{"formula": "rhombohedral K2MnReF12", "sg": "R-3m, No. 166", "xc": "MS-PBEl", "remark": "doubtful: it includes the strain energy of another functional's geometry", "energy of mixing ΔE_mix (reference states: KReF6 and KMnF6, both in space group R-3m) [meV/atom]": -91.33}